Relaxed structures from a DFT study of these cases:
- an N vacancy with added 2 H near the interface of Al2O3 on Al0.25Ga0.75N(0001)
- an N vacancy near the interface of Al2O3 on Al0.25Ga0.75N(0001)

They can include metastable forms and reference structures, such as a clean host or a free molecule. Learned potentials proposed many of the starting structures, and made any amorphous part.

A periodic cell (Al71Ga56H6N74O79, charge -1), relaxed in r2SCAN:
286
Lattice="11.4785 0 0 -0.4415 11.47 0 -0.3357 -0.4538 23.5157" pbc="T T T"
N 3.491 0.885 0.01
N 5.58 3.176 0.031
N 0.796 10.091 0.049
N 8.723 2.398 0.143
N 2.528 3.997 0.118
N 10.949 4.796 0.102
N 7.845 5.494 0.059
N 0.356 1.683 0.183
N 4.717 6.288 0.18
N 6.924 8.592 0.174
N 3.95 9.331 0.242
N 6.538 0.164 0.302
N 1.737 7.077 0.257
N 10.039 7.843 0.315
N 9.109 10.92 0.317
Al 5.176 1.455 0.718
Ga 2.181 2.176 0.717
Ga 10.476 3.007 0.739
Ga 7.351 3.717 0.682
Ga 2.564 10.62 0.746
Ga 4.324 4.464 0.753
Ga 1.219 5.251 0.796
Ga 9.573 5.999 0.803
Ga 6.54 6.762 0.77
Al 3.49 7.567 0.822
Ga 0.355 8.346 0.833
Al 5.67 9.835 0.845
Ga 10.951 11.34 0.791
Al 8.284 0.719 0.874
Ga 8.668 9.09 0.893
N 8.246 0.676 2.75
N 5.177 1.381 2.659
N 2.156 2.158 2.689
N 10.52 2.961 2.693
N 7.403 3.717 2.677
N 4.321 4.478 2.711
N 1.242 5.292 2.747
N 6.528 6.788 2.723
N 3.401 7.54 2.707
N 5.672 9.883 2.725
N 2.554 10.655 2.705
N 10.948 11.367 2.73
N 9.615 6.003 2.754
N 0.395 8.291 2.77
N 8.731 9.083 2.806
Al 6.51 0.171 3.33
Al 3.448 0.919 3.32
Ga 0.369 1.689 3.347
Ga 5.644 3.183 3.31
Ga 2.554 3.966 3.334
Ga 4.758 6.269 3.342
Ga 3.881 9.344 3.314
Ga 8.741 2.467 3.352
Ga 10.953 4.736 3.376
Ga 7.836 5.49 3.355
Al 1.686 7.034 3.36
Ga 10.073 7.795 3.377
Ga 6.958 8.569 3.398
Ga 0.801 10.101 3.368
Ga 9.169 10.883 3.389
N 6.538 0.156 5.224
N 3.416 0.869 5.233
N 3.864 9.349 5.25
N 0.327 1.707 5.304
N 8.799 2.463 5.307
N 5.659 3.192 5.263
N 2.557 3.959 5.284
N 10.936 4.688 5.331
N 7.821 5.522 5.306
N 4.811 6.289 5.294
N 1.671 7.02 5.254
N 10.043 7.82 5.325
N 7.004 8.543 5.343
N 0.818 10.102 5.301
N 9.189 10.824 5.337
Al 2.557 10.575 5.849
Ga 8.301 0.664 5.925
Ga 5.195 1.406 5.881
Ga 2.114 2.175 5.933
Ga 7.424 3.711 5.926
Ga 4.337 4.481 5.89
Ga 1.233 5.239 5.943
Ga 9.615 6.008 5.922
Al 6.544 6.788 5.904
Ga 3.441 7.553 5.897
Ga 0.356 8.31 5.933
Al 8.747 9.071 5.929
Ga 5.643 9.846 5.907
Ga -0.07 -0.098 5.964
Al 10.521 2.94 5.953
N 2.573 10.489 7.705
N 5.177 1.407 7.826
N 4.298 4.463 7.824
N 6.557 6.789 7.786
N 3.448 7.574 7.839
N 8.772 9.088 7.821
N 5.596 9.847 7.846
N -0.018 -0.062 7.922
N 8.315 0.692 7.869
N 2.108 2.196 7.92
N 10.534 2.884 7.862
N 7.449 3.668 7.878
N 1.265 5.206 7.905
N 9.63 5.994 7.861
N 0.358 8.297 7.88
Ga 3.414 0.805 8.35
Ga 4.782 6.271 8.403
Ga 6.979 8.604 8.445
Ga 6.527 0.17 8.521
Al 8.779 2.428 8.472
Ga 5.633 3.184 8.475
Al 2.597 3.965 8.491
Ga 10.927 4.705 8.508
Ga 7.852 5.498 8.473
Ga 1.694 7.034 8.503
Ga 10.07 7.779 8.511
Al 3.87 9.321 8.453
Ga 0.848 10.073 8.538
Ga 9.224 10.877 8.504
Al 0.383 1.677 8.575
H 3.329 0.233 9.849
N 4.812 6.272 10.311
N 3.884 9.306 10.348
N 6.486 0.206 10.43
N 8.822 2.461 10.354
N 5.604 3.241 10.406
N 2.659 4.103 10.372
N 7.829 5.514 10.418
N 6.964 8.689 10.375
N 9.263 10.891 10.444
N 0.405 1.707 10.515
N 10.889 4.7 10.476
N 1.69 7.056 10.472
N 10.078 7.763 10.459
N 0.913 10.066 10.517
Ga 7.416 3.677 10.916
Ga 1.232 5.237 10.896
Ga 8.268 0.674 11.044
Al 10.517 2.924 11.05
Al 4.408 4.58 10.971
Ga 6.529 6.858 10.955
Ga 3.514 7.525 10.995
Ga 8.765 9.123 10.995
Al 5.598 9.923 10.975
Ga 2.3 2.286 11.142
Ga 0.354 8.281 11.146
Ga -0.004 -0.144 11.183
Ga 4.806 1.573 11.198
Ga 9.551 6.003 11.171
Al 2.653 10.483 11.191
H 4.453 0.013 11.646
H 8.358 0.694 12.582
O 4.809 4.791 12.714
O 1.136 5.089 12.732
O 6.599 7.281 12.735
O 5.351 9.776 12.719
O 7.389 3.396 12.772
O 3.829 7.345 12.812
O 9.051 8.97 12.827
O 10.43 3.016 12.881
O 9.024 6.118 13.012
O 2.504 10.683 13.017
O -0.269 10.769 12.999
O 4.751 2.144 13.068
O 1.86 2.59 13.075
O 0.221 7.94 13.063
Al 5.759 3.49 13.615
Al 8.145 7.647 13.552
Al 8.81 2.866 13.737
Al 0.508 3.655 13.699
Al 5.276 8.18 13.687
Al 0.821 6.447 13.807
Al 4.194 10.665 13.761
Al 3.944 5.878 13.902
Al 10.556 9.245 13.931
Al 3.284 2.358 14.084
Al 1.564 -0.264 14.206
O 8.649 1.316 14.637
O -0.367 5.398 14.636
O 2.344 6.215 14.729
O 5.511 0.337 14.804
Al 9.32 5.716 14.8
O 6.947 8.532 14.759
O 4.22 9.256 14.845
O 4.029 3.888 14.864
O 5.085 6.722 14.944
O 3.034 0.852 15.048
O 9.578 7.609 15.007
O 0.389 0.843 15.056
O 6.596 2.962 15.133
O 9.018 3.956 15.069
O 9.445 10.208 15.115
O 0.721 9.714 15.161
Al 10.125 0.462 15.269
Al 6.988 1.098 15.409
O 0.829 3.402 15.443
O 7.518 5.853 15.526
Al 7.973 9.54 15.833
Al 6.486 7.224 16.015
Al 7.484 4.155 16.2
Al 4.461 0.773 16.316
Al -0.144 4.759 16.365
O 7.249 11.017 16.397
Al 0.526 1.948 16.547
Al 2.293 6.384 16.486
Al 4.001 9.035 16.535
Al 4.346 3.981 16.613
O 10.285 1.28 16.802
O 9.716 5.705 16.845
O 2.47 8.132 16.774
Al 0.965 9.172 16.797
Al 9.626 7.492 16.913
O 6.108 1.333 17.018
O 0.697 6.135 16.995
O 7.964 8.184 16.999
O 3.825 2.355 17.096
O 5.28 7.955 17.222
O 5.928 4.499 17.273
O 10.79 8.796 17.316
O 3.909 10.674 17.272
O 3.254 5.193 17.365
O -0.251 3.414 17.571
O 8.463 3.712 17.686
Al 7.137 0.299 17.91
O 1.503 1.353 17.987
Al 9.584 2.394 17.962
O 1.559 9.847 18.387
Al 9.065 5.261 18.572
O 8.452 1.116 18.655
Al 3.257 2.264 18.772
O 9.714 7.138 18.887
Al 5.05 7.597 18.943
Al 10.256 9.214 18.99
Al 1.501 -0.049 19.109
Al 5.882 4.571 19.094
O 5.875 10.713 19.067
O 2.089 3.606 19.213
O 8.662 10.035 19.212
Al 4.056 10.591 19.186
O -0.649 10.936 19.189
Al 0.26 3.363 19.339
Al 2.91 5.241 19.267
O 3.731 8.749 19.269
O 4.64 5.943 19.369
O 1.687 6.586 19.4
O 3.39 0.56 19.454
O 10.53 2.065 19.495
O 4.774 3.204 19.53
O 10.629 4.849 19.518
Al 1.937 8.39 19.528
Al 9.819 0.394 19.557
O 7.527 5.14 19.595
Al -0.181 6.586 19.684
Al 7.082 9.617 19.709
O 6.487 8.018 19.797
O 0.115 8.448 19.955
O 1.57 -0.317 21.021
O 6.704 1.991 21.211
O 0.536 3.517 21.22
O 3.025 5.039 21.186
O 3.973 10.552 21.178
O 9.275 0.527 21.288
O 2.042 8.615 21.346
O 3.4 2.21 21.439
Al 5.215 2.848 21.414
O 5.79 4.673 21.412
Al 3.176 0.39 21.546
O 8.924 3.766 21.471
Al 7.587 5.049 21.52
O 10.821 6.299 21.458
O 7.208 9.688 21.485
O 8.011 6.849 21.602
O 4.816 7.574 21.596
O 10.002 9.202 21.607
Al 0.463 9.532 21.618
Al 10.584 4.472 21.696
Al 6.617 7.998 21.745
Al 8.323 2.038 21.762
Al 2.228 3.552 21.753
Al 4.465 5.82 21.822
Al 3.668 8.94 21.891
Al 9.623 7.462 22.004
Al 8.726 10.395 22.015
H 0.018 1.209 22.677
H 6.233 -0.303 22.792
H 1.361 6.638 22.752

A periodic cell (Al71Ga56H6N74O79, charge +2, net moment 1 μB), relaxed in r2SCAN:
286
Lattice="11.4785 0 0 -0.4415 11.47 0 -0.3357 -0.4538 23.5157" pbc="T T T"
N 3.495 0.886 0.025
N 5.579 3.177 0.038
N 2.525 3.997 0.124
N 7.847 5.493 0.07
N 0.802 10.087 0.068
N 0.361 1.679 0.206
N 8.729 2.399 0.155
N 10.956 4.788 0.151
N 4.713 6.291 0.203
N 6.923 8.594 0.188
N 6.541 0.164 0.322
N 1.739 7.077 0.285
N 10.048 7.84 0.327
N 3.95 9.33 0.263
N 9.12 10.922 0.327
Al 5.181 1.455 0.732
Ga 2.184 2.177 0.733
Ga 7.355 3.717 0.691
Ga 10.481 2.994 0.767
Ga 4.322 4.465 0.765
Ga 1.231 5.254 0.825
Ga 9.573 6.002 0.824
Ga 6.542 6.764 0.781
Ga 2.567 10.621 0.768
Ga 10.96 11.335 0.812
Al 8.291 0.717 0.882
Al 3.49 7.572 0.852
Ga 0.36 8.349 0.858
Ga 8.673 9.091 0.899
Al 5.67 9.835 0.864
N 5.186 1.389 2.68
N 2.165 2.163 2.71
N 10.53 2.961 2.717
N 7.413 3.722 2.687
N 4.322 4.488 2.727
N 6.532 6.792 2.738
N 3.407 7.554 2.741
N 2.562 10.664 2.732
N 8.257 0.677 2.761
N 1.252 5.299 2.774
N 9.625 6.009 2.774
N 0.406 8.3 2.802
N 8.737 9.084 2.817
N 5.671 9.884 2.751
N 10.963 11.364 2.757
Al 6.523 0.172 3.33
Al 3.457 0.926 3.334
Ga 5.652 3.197 3.306
Ga 2.559 3.969 3.346
Ga 3.881 9.357 3.347
Ga 0.379 1.689 3.359
Ga 8.749 2.468 3.351
Ga 10.962 4.739 3.386
Ga 7.844 5.499 3.355
Ga 4.762 6.28 3.352
Al 1.695 7.04 3.385
Ga 10.082 7.802 3.384
Ga 6.965 8.572 3.403
Ga 0.82 10.107 3.401
Ga 9.179 10.883 3.39
N 6.558 0.157 5.233
N 3.436 0.888 5.266
N 0.34 1.708 5.328
N 8.811 2.466 5.313
N 5.672 3.223 5.269
N 2.562 3.964 5.309
N 7.836 5.54 5.311
N 4.812 6.308 5.317
N 1.685 7.025 5.289
N 10.059 7.83 5.34
N 3.859 9.377 5.307
N 9.203 10.825 5.349
N 10.951 4.694 5.351
N 7.011 8.55 5.36
N 0.852 10.117 5.357
Ga 5.231 1.429 5.837
Ga 8.322 0.669 5.909
Ga 2.121 2.181 5.933
Al 10.53 2.946 5.95
Ga 7.45 3.73 5.898
Ga 4.336 4.501 5.883
Ga 9.631 6.018 5.915
Al 6.552 6.794 5.903
Ga 3.448 7.573 5.92
Ga 0.368 8.316 5.941
Al 8.758 9.074 5.928
Ga 5.655 9.848 5.904
Al 2.577 10.62 5.916
Ga -0.065 -0.095 5.966
Ga 1.243 5.243 5.956
N 5.273 1.454 7.794
N 4.285 4.483 7.836
N 6.558 6.788 7.797
N 8.779 9.081 7.832
N -0.023 -0.068 7.937
N 8.339 0.69 7.875
N 10.537 2.885 7.868
N 7.489 3.697 7.856
N 1.282 5.203 7.947
N 9.654 6.003 7.863
N 3.453 7.62 7.886
N 0.379 8.308 7.901
N 5.605 9.849 7.865
N 2.605 10.612 7.852
N 2.109 2.192 7.96
Ga 6.572 0.152 8.448
Ga 3.523 0.936 8.364
Ga 5.683 3.26 8.386
Ga 4.781 6.29 8.402
Ga 6.991 8.592 8.431
Al 8.781 2.435 8.455
Al 2.597 3.944 8.497
Ga 10.931 4.702 8.502
Ga 7.879 5.515 8.455
Ga 1.701 7.035 8.51
Ga 10.085 7.779 8.505
Al 3.88 9.369 8.485
Ga 0.834 10.084 8.543
Ga 9.229 10.862 8.498
Al 0.359 1.667 8.56
N 8.775 2.449 10.349
N 5.636 3.293 10.33
N 4.781 6.259 10.329
N 6.526 0.14 10.417
N 2.653 3.919 10.428
N 7.843 5.521 10.409
N 6.954 8.66 10.373
N 3.848 9.42 10.407
N 0.28 1.667 10.518
N 10.887 4.672 10.478
N 1.709 7.008 10.497
N 10.073 7.732 10.461
N 0.849 10.014 10.525
N 9.235 10.852 10.453
Ga 5.259 1.504 10.831
Ga 7.431 3.719 10.923
Ga 1.233 5.186 10.905
Ga 6.529 6.83 10.944
Al 4.384 4.542 10.964
Ga 3.512 7.55 10.988
Ga 8.759 9.078 11.007
Al 5.627 9.866 10.981
Ga 8.324 0.66 11.06
H 2.854 0.854 11.079
Al 10.44 2.924 11.056
Ga -0.061 -0.199 11.204
Ga 1.973 2.268 11.224
Ga 9.562 5.981 11.177
Ga 0.328 8.205 11.167
Al 2.491 10.407 11.264
H 8.287 0.677 12.593
O 4.947 1.96 12.715
O 4.685 4.723 12.726
O 1.073 5.034 12.736
O 6.649 7.245 12.723
O 5.392 9.807 12.725
O 7.316 3.428 12.762
O 3.892 7.433 12.794
O 9.085 8.929 12.832
O 10.353 2.989 12.89
O 9.083 6.062 13.035
O -0.215 10.718 13
O 2.628 10.706 13.01
O 1.777 2.51 13.059
O 0.233 7.871 13.088
H 5.094 1.262 13.413
Al 5.636 3.431 13.617
Al 8.2 7.595 13.56
Al 8.708 2.855 13.747
Al 0.4 3.641 13.718
Al 5.382 8.168 13.698
Al 3.954 5.976 13.824
Al 0.796 6.373 13.848
Al 4.218 10.542 13.825
Al 10.577 9.193 13.972
Al 1.104 11.182 14.251
O 8.6 1.275 14.608
Al 2.67 2.499 14.613
O 5.423 0.425 14.689
O -0.33 5.184 14.701
O 2.378 6.166 14.676
O 6.98 8.494 14.739
Al 9.315 5.657 14.837
O 4.068 3.624 14.864
O 5.116 6.678 14.918
O 4.335 9.209 14.907
O 0.335 0.819 15.048
O 9.645 7.556 15.004
O 2.926 0.8 15.123
O 6.592 2.917 15.081
O 8.981 3.912 15.084
O 9.428 10.187 15.112
O 0.717 9.671 15.157
Al 10.076 0.446 15.262
Al 6.958 1.075 15.4
O 1.201 3.214 15.363
O 7.527 5.831 15.53
Al 7.953 9.534 15.831
Al 6.504 7.199 16.031
Al 7.451 4.128 16.193
Al 4.39 0.781 16.35
Al 2.357 6.415 16.439
O 7.166 10.996 16.352
Al -0.186 4.911 16.512
Al 0.505 1.893 16.584
Al 4.343 3.938 16.626
Al 4.043 9.029 16.602
O 2.514 8.149 16.728
O 10.237 1.302 16.773
O 9.708 5.726 16.843
O 0.704 6.327 16.845
Al 0.965 9.125 16.808
Al 9.631 7.518 16.932
O 6.058 1.312 16.978
O 7.962 8.171 16.973
O 3.758 2.336 17.125
O 5.303 7.911 17.233
O 5.92 4.454 17.263
O 3.226 5.163 17.31
O 10.769 8.832 17.326
O 3.913 10.679 17.268
O -0.166 3.425 17.448
O 8.455 3.738 17.674
Al 7.087 0.281 17.898
Al 9.514 2.385 17.941
O 1.453 1.312 18
O 1.551 9.818 18.389
O 8.413 1.101 18.62
Al 9.039 5.28 18.595
Al 3.281 2.266 18.849
O 9.696 7.146 18.878
Al 5.059 7.582 18.968
Al 10.246 9.226 19.017
Al 1.494 -0.076 19.126
Al 5.877 4.559 19.11
O 5.856 10.704 19.07
O 2.087 3.602 19.203
O 3.727 8.736 19.236
O 8.642 10.045 19.188
Al 4.044 10.577 19.222
O -0.663 10.941 19.221
Al 0.257 3.369 19.311
Al 2.9 5.238 19.273
O 4.627 5.921 19.328
O 10.496 2.098 19.422
O 10.671 4.874 19.373
O 1.666 6.572 19.351
Al 9.797 0.402 19.544
O 3.379 0.544 19.451
O 4.784 3.187 19.531
Al 1.931 8.374 19.54
O 7.517 5.14 19.6
Al -0.2 6.586 19.701
Al 7.077 9.627 19.731
O 6.493 8.022 19.808
O 0.106 8.431 19.966
O 1.574 -0.338 21.032
O 6.712 2.007 21.218
O 0.516 3.526 21.2
O 3.018 5.043 21.183
O 3.96 10.534 21.183
O 9.278 0.538 21.277
O 3.386 2.207 21.421
Al 5.22 2.846 21.448
O 5.779 4.677 21.411
O 10.78 6.252 21.443
O 2.042 8.588 21.352
O 8.94 3.774 21.47
Al 7.584 5.051 21.54
O 7.213 9.695 21.499
Al 3.168 0.381 21.571
O 8.004 6.848 21.612
O 4.81 7.565 21.59
O 10 9.194 21.608
Al 0.465 9.521 21.64
Al 8.328 2.044 21.777
Al 2.213 3.555 21.759
Al 10.588 4.447 21.782
Al 6.616 8.001 21.759
Al 4.453 5.817 21.852
Al 3.661 8.927 21.917
Al 9.617 7.453 22.017
Al 8.736 10.404 22.024
H 0.02 1.2 22.7
H 6.238 -0.31 22.811
H 1.373 6.641 22.779

A periodic cell (Al71Ga56H6N74O79, charge -1), relaxed in r2SCAN:
286
Lattice="11.4785 0 0 -0.4415 11.47 0 -0.3357 -0.4538 23.5157" pbc="T T T"
N 3.499 0.888 0.01
N 5.585 3.181 0.033
N 8.733 2.401 0.144
N 2.534 4.002 0.117
N 10.957 4.799 0.107
N 7.851 5.5 0.061
N 0.805 10.092 0.057
N 0.365 1.684 0.189
N 4.718 6.296 0.195
N 6.929 8.595 0.178
N 3.955 9.334 0.247
N 6.547 0.166 0.306
N 1.744 7.085 0.275
N 10.049 7.846 0.324
N 9.121 10.922 0.322
Al 5.184 1.46 0.72
Ga 2.191 2.182 0.721
Ga 10.488 3.009 0.744
Ga 7.359 3.723 0.681
Ga 4.328 4.469 0.76
Ga 1.228 5.258 0.804
Ga 9.581 6.002 0.809
Ga 6.546 6.766 0.776
Al 3.496 7.578 0.844
Ga 2.572 10.626 0.756
Ga 10.965 11.342 0.803
Al 8.295 0.723 0.874
Ga 0.364 8.355 0.853
Ga 8.675 9.093 0.899
Al 5.674 9.838 0.852
N 8.264 0.683 2.747
N 5.192 1.393 2.659
N 2.172 2.169 2.691
N 10.539 2.971 2.697
N 7.42 3.73 2.672
N 4.328 4.494 2.714
N 6.538 6.798 2.729
N 3.413 7.561 2.73
N 5.677 9.889 2.734
N 2.569 10.669 2.712
N 10.971 11.371 2.744
N 1.257 5.306 2.755
N 9.632 6.016 2.76
N 0.413 8.309 2.792
N 8.742 9.09 2.811
Al 6.527 0.179 3.325
Al 3.463 0.933 3.329
Ga 8.756 2.477 3.344
Ga 5.658 3.201 3.303
Ga 2.566 3.974 3.346
Ga 3.886 9.367 3.349
Ga 0.389 1.698 3.358
Ga 10.97 4.747 3.381
Ga 7.851 5.504 3.354
Ga 4.768 6.284 3.353
Al 1.701 7.046 3.38
Ga 10.09 7.808 3.386
Ga 6.969 8.579 3.404
Ga 0.832 10.118 3.404
Ga 9.188 10.89 3.389
N 6.567 0.162 5.211
N 3.442 0.897 5.234
N 5.678 3.228 5.247
N 0.351 1.718 5.312
N 8.819 2.477 5.295
N 2.571 3.969 5.294
N 10.959 4.706 5.338
N 7.843 5.546 5.303
N 4.821 6.313 5.307
N 1.692 7.034 5.277
N 10.07 7.84 5.334
N 7.021 8.555 5.349
N 3.866 9.389 5.295
N 0.869 10.13 5.348
N 9.214 10.831 5.335
Ga 8.327 0.676 5.906
Ga 5.226 1.43 5.857
Al 10.541 2.955 5.943
Ga 7.447 3.732 5.906
Ga 4.346 4.5 5.892
Ga 9.637 6.026 5.923
Al 6.558 6.801 5.909
Ga 3.458 7.584 5.922
Al 8.766 9.083 5.931
Ga 5.662 9.862 5.911
Al 2.596 10.65 5.949
Ga -0.049 -0.085 5.971
Ga 2.145 2.177 5.969
Ga 1.257 5.248 5.96
Ga 0.383 8.334 5.952
N 8.36 0.699 7.85
N 5.278 1.451 7.756
N 10.542 2.903 7.846
N 4.297 4.48 7.831
N 6.565 6.793 7.792
N 8.787 9.09 7.824
N 2.632 10.635 7.844
N -0.005 -0.057 7.927
N 2.116 2.206 7.935
N 7.488 3.703 7.851
N 1.292 5.217 7.937
N 9.656 6.017 7.862
N 3.467 7.621 7.869
N 0.392 8.331 7.901
N 5.62 9.855 7.851
Al 8.79 2.443 8.445
Ga 5.676 3.218 8.421
Ga 4.786 6.284 8.413
Ga 6.994 8.604 8.443
Ga 6.575 0.18 8.454
Al 0.38 1.688 8.545
Al 2.605 3.937 8.499
Ga 10.94 4.715 8.502
Ga 7.877 5.516 8.469
Ga 1.716 7.052 8.512
Ga 10.099 7.798 8.512
Al 3.886 9.381 8.493
Ga 9.246 10.876 8.499
Ga 3.567 0.963 8.649
Ga 0.891 10.119 8.564
N 8.786 2.462 10.325
N 4.783 6.235 10.327
N 6.558 0.157 10.384
N 5.618 3.221 10.353
N 2.65 3.933 10.426
N 7.835 5.508 10.416
N 6.963 8.657 10.375
N 3.87 9.373 10.389
N 9.262 10.863 10.441
N 0.261 1.697 10.483
N 10.891 4.695 10.469
N 1.715 7.024 10.484
N 10.093 7.756 10.461
N 0.925 10.064 10.539
Ga 4.999 1.363 10.822
Ga 7.397 3.674 10.9
Ga 1.244 5.204 10.895
Ga 8.308 0.669 11.032
Al 10.44 2.942 11.04
Al 4.407 4.503 10.986
Ga 6.518 6.827 10.959
Ga 3.527 7.553 10.992
Ga 8.765 9.098 10.998
Al 5.624 9.9 10.977
Ga 0.37 8.265 11.149
Ga -0.023 -0.177 11.192
Ga 1.97 2.258 11.2
Ga 9.557 6 11.171
Al 2.615 10.522 11.329
H 2.513 0.793 11.522
H 4.436 0.047 11.744
H 8.376 0.7 12.569
O 7.325 3.345 12.741
O 4.79 4.798 12.72
O 1.109 5.081 12.721
O 6.62 7.265 12.735
O 5.422 9.79 12.726
O 4.576 2.162 12.805
O 3.871 7.41 12.805
O 9.065 8.954 12.829
O 10.367 3.027 12.869
O 9.034 6.096 13.015
O -0.26 10.755 13.011
O 1.752 2.592 13.08
O 0.226 7.924 13.063
O 2.52 10.506 13.135
Al 5.659 3.393 13.563
Al 8.168 7.627 13.552
Al 8.743 2.848 13.73
Al 0.426 3.686 13.722
Al 5.338 8.2 13.695
Al 3.971 5.948 13.848
Al 0.819 6.433 13.805
Al 4.227 10.647 13.753
Al 10.564 9.224 13.949
Al 3.236 2.296 13.996
Al 1.129 11.153 14.242
O 8.641 1.288 14.627
O -0.369 5.356 14.621
O 5.477 0.405 14.749
O 2.373 6.191 14.687
O 4.055 3.72 14.835
Al 9.317 5.69 14.81
O 6.975 8.507 14.757
O 5.097 6.717 14.944
O 4.324 9.269 14.871
O 3.003 0.831 15.02
O 9.597 7.584 15.007
O 0.392 0.8 15.084
O 6.598 2.926 15.074
O 8.993 3.937 15.056
O 9.439 10.194 15.123
O 0.687 9.661 15.173
Al 10.123 0.45 15.266
Al 6.978 1.085 15.393
O 0.803 3.38 15.449
O 7.524 5.84 15.547
Al 7.973 9.528 15.839
Al 6.497 7.212 16.022
Al 7.459 4.126 16.174
Al 4.436 0.778 16.298
Al -0.13 4.75 16.375
Al 2.328 6.375 16.448
O 7.21 10.994 16.381
Al 4.026 9.033 16.543
Al 0.518 1.93 16.555
Al 4.324 3.92 16.581
O 2.498 8.123 16.745
O 10.267 1.285 16.793
O 9.736 5.687 16.842
Al 0.966 9.125 16.804
O 0.715 6.159 16.924
Al 9.633 7.475 16.914
O 6.097 1.329 16.996
O 7.973 8.17 17
O 3.799 2.316 17.118
O 5.908 4.446 17.24
O 5.296 7.944 17.229
O 3.246 5.153 17.328
O 10.787 8.778 17.331
O 3.904 10.676 17.264
O -0.249 3.41 17.583
O 8.449 3.704 17.672
Al 7.117 0.291 17.896
O 1.48 1.338 18.004
Al 9.569 2.388 17.96
O 1.556 9.822 18.387
O 8.439 1.098 18.642
Al 9.06 5.246 18.567
Al 3.258 2.251 18.798
O 9.709 7.117 18.887
Al 5.054 7.586 18.948
Al 10.251 9.203 18.999
Al 1.495 -0.069 19.112
Al 5.877 4.552 19.06
O 5.865 10.707 19.064
O 2.088 3.597 19.22
O 8.656 10.025 19.21
Al 4.048 10.58 19.185
O -0.657 10.924 19.197
Al 0.254 3.346 19.346
Al 2.909 5.229 19.253
O 4.638 5.926 19.333
O 3.728 8.737 19.261
O 1.676 6.571 19.378
O 3.382 0.544 19.461
O 10.509 2.059 19.495
O 4.779 3.194 19.533
O 10.625 4.84 19.523
Al 1.935 8.373 19.535
Al 9.807 0.384 19.553
O 7.514 5.129 19.583
Al -0.191 6.575 19.697
Al 7.076 9.619 19.716
O 6.486 8.017 19.804
O 0.111 8.433 19.964
O 1.571 -0.332 21.025
O 6.707 1.994 21.216
O 0.533 3.505 21.224
O 3.027 5.042 21.181
O 3.971 10.539 21.178
O 9.269 0.522 21.285
O 3.399 2.206 21.433
Al 5.219 2.851 21.42
O 5.785 4.676 21.425
O 2.043 8.598 21.35
Al 3.176 0.383 21.547
O 8.923 3.769 21.472
Al 7.582 5.049 21.517
O 10.821 6.292 21.466
O 7.209 9.688 21.49
O 8.014 6.847 21.601
O 4.815 7.565 21.594
O 10.003 9.197 21.611
Al 0.465 9.522 21.628
Al 10.585 4.467 21.703
Al 6.619 7.995 21.748
Al 8.327 2.039 21.764
Al 2.228 3.553 21.752
Al 4.46 5.816 21.841
Al 3.668 8.932 21.899
Al 9.625 7.459 22.014
Al 8.729 10.393 22.021
H 0.026 1.207 22.683
H 6.241 -0.306 22.796
H 1.371 6.653 22.77
